Calculated properties

According to HSE06 on r²SCAN geometries, the recoil ejection of SiH from the surface of H-passivated Si(111) (one H per top-layer Si) (kick along the outward normal to the group SiH as a whole, which has 3 Si-Si bonds to the surface and whose Si lies 1.50 Å below the highest atom, 1.15 nm² cell at 0 K) (remark: the same calculation in r2SCAN missed its lab check on differences between elements' cohesive energies) has an energy to remove a neutral SiH fragment to infinity without any relaxation of 7.10 eV.
At the PBEsol on rescaled r²SCAN geometries level, IrAl [Pm$\bar{3}$m] (remark: not checked against measurements) shows an area-normalised bulk conductance in the ballistic limit ([010] direction, 300 K) of 0.343 ×10¹⁵ S/m².
According to r²SCAN-D4/SMD//B3LYP-D4, the aqueous cleavage of the In-O bond of In(OH)2(H2O)-OZn(OH)(H2O)2 (a cluster model of an oxide of In, Ga, Zn or Sn, such as IGZO or ITO) by HF2⁻ (3 further explicit waters, etchant at 1 mol/L, a path on which the metal first binds the new group) (remark: this method missed its lab check; the metal has fewer neighbors than in many solids, so may react far more easily than its film; the metal may hold too few waters; ωB97M-V's barriers on metals are below measured ones; forms with a further bridge, which can be much lower, were left out) has a largest free energy barrier at 25 °C measured from the reactants or any preceding minimum of 32.5 kJ mol⁻¹ and a log10(k$_{Eyring}$/s⁻¹) per bond at 25 °C with 1 mol/L etchant of 7.1.
At the harmonic transition-state theory on r²SCAN+rVV10//rev-vdW-DF2 level, CH$_{3}$CH$_{2}$CH(a) → CH$_{3}$CH$_{2}$C(a) + H(a) on NiSi(111)-Ni/Si (remark: the same calculation in rev-vdW-DF2 missed its lab check on barriers) shows a log10 k$_{fwd}$ (s⁻¹) at 200 °C of 1.8, a log10 k$_{fwd}$ (s⁻¹) at 300 °C of 3.8, a log10 k$_{fwd}$ (s⁻¹) at 400 °C of 5.3 and a log10 of the site-normalized backward rate constant in s⁻¹ at unit coverages, 300 °C of 2.5.
At the DD-PBE0 on HSE06 geometries level, a vacancy of O next to a vacancy of O in alpha-quartz GeO2 [P3121] (charge -1, spin 1/2, about C2 symmetry, nucleus: O with 2 Ge at 1.72 to 1.80 Å, 3.78 Å from the atom with the most spin, mean of 2 alike) shows an a$_{iso}$(¹⁷O) of -48.0 MHz, an electron–nuclear dipolar coupling constant T for ¹⁷O (A∥ = A$_{iso}$ + 2T) of -6.60 MHz, a ¹⁷O quadrupolar coupling constant C$_{Q}$ of -7.41 MHz and a spin-up minus spin-down electron count in the atom's Voronoi cell of 0.042 electrons.
According to scalar-relativistic r²SCAN, the N + Cu system (two neutral atoms in free space) (lowest electronic state found) has a highest occupied orbital eigenvalue ε$_{H}$ at 0.125 Å of -8.16 eV, a highest occupied orbital eigenvalue ε$_{H}$ at 0.15 Å of -7.65 eV, a highest occupied orbital eigenvalue ε$_{H}$ at 0.2 Å of -7.13 eV, a highest occupied orbital eigenvalue ε$_{H}$ at 0.25 Å of -7.17 eV, a highest occupied orbital eigenvalue ε$_{H}$ at 0.3 Å of -7.32 eV and a highest occupied orbital eigenvalue ε$_{H}$ at 0.35 Å of -7.43 eV.
At the HSE06 on r²SCAN+rVV10 geometries level, Sn:ZrO$_{2}$ in the antipolar Pbca phase, 12.5 cation% Sn (stress-free, one quasi-random Zr28Sn4O64 cell) (remark: not checked against measurements) shows a ΔE vs. Pca2_1 of 0.9 meV per formula unit.
At the ωB97M-V//r²SCAN+rVV10 level, the reaction O-H* + Hf(MeCp)2Me(OMe) → O-Hf(MeCp)2(OMe)* + CH4 (Hf(MeCp)2Me(OMe) = methoxo(methyl)bis(methylcyclopentadienyl)hafnium) at a full inhibitor layer of acetylacetone (enol) (bound by Hacac + OH* → C5H7O2* + H2O; 3.3 per nm²), less one molecule per cell, on a-HfO$_{2}$ (6.7 OH/nm²) (1.19 nm² cell) (remark: not checked against measurements; one patch of a glass that a learned potential made; the separated products may be too high) shows a reaction energy from the separated reactants to the separated products of -0.98 eV.
At the r²SCAN+rVV10 level, RuCp2 adsorbed on hydroxylated wurtzite ZnO(0001), with 5.6 bridging OH per nm² (coverage 0.92 per nm², intact) (remark: the slab has an unscreened polarization field) shows a q$_{ads}$ (Bader, net) of -0.02 e and a VL shift upon adsorption of -0.04 eV.
According to scalar-relativistic LDA, the Al + S system (two neutral atoms in free space) (lowest electronic state found, head-on collision, by centre-of-mass energy) (remark: not checked against measurements) has a classical turning point at 1 eV of 1.521 angstrom, a classical turning point at 3 eV of 1.470 angstrom, a classical turning point at 10 eV of 1.344 angstrom, a classical turning point at 30 eV of 1.143 angstrom, a classical turning point at 100 eV of 0.845 angstrom and a classical turning point at 300 eV of 0.610 angstrom.
According to rev-vdW-DF2, the reaction Al(CH3)2Cl* → Al(CH3)2* + Cl* on Al-terminated θ-CuAl2(001) precovered with 15.7 Al per nm² (1.46 nm² cell) (remark: the surface itself rearranges) has a d$_{TS}$(Al-Cl), breaking bond of 3.36 angstrom, an absolute value of the transition-state imaginary frequency, frozen slab of 35 1/cm, a net charge on the adsorbate at the saddle point (Bader partitioning) of -0.52 e and a zero-point energy contribution to the forward activation barrier of -0.02 eV.
According to DFT-r2SCAN, a Si dangling bond (backed by three C) with added F near the interface of SiO2 on the polar faces of 4H-SiC (model 3) (0.7 Å into the 4H-SiC from interface 1, the Si face, (0001), of 4H-SiC against SiO2) (remark: one site in one model; the site was built around H, so may be tight; a lower structure may be missing; not checked against measurements) has an E$_{bind}$ of F (isolated-atom reference, positive = stable against loss of the atom), same charge 0 with and without the atom of 6.65 eV, a F binding energy E$_{b}$ (vs. free atom, positive = bound, E$_{F}$ at the 4H-SiC VBM) of 5.58 eV, an E$_{b}$ vs. free F atom (E$_{F}$ = E$_{v}$ + E$_{g}$/2 in 4H-SiC, > 0 if bound) of 6.65 eV and an energy cost of removing the bound F as a free atom with E$_{F}$ at the conduction band edge of 4H-SiC of 6.48 eV.